DFT results

Task: estimate the r2SCAN+rVV10 result for barium-doped HfO2, monoclinic P21/c polymorph, 6.25% cation-site substitution, 3.12% of O sites vacant as compensation (on a (111) polar-phase template at +2% epitaxial strain, in its own energetically favored orientation, one Hf30Ba2O62 quasirandom configuration) (remark: the monoclinic phase is strongly distorted).
Answer: mean Born effective charge on Ba atoms 2.80 e, mean Born effective charge on Hf atoms 5.14 e and mean Born effective charge on O atoms -2.58 e